Simulation summary

We ran r²SCAN on K₂AuSb [Cmcm] and found that its volume is 33.9 Å³ per atom.
When ScCrS₃ [Pnma] is calculated with r²SCAN, the volume is 17.6 Å³ per atom.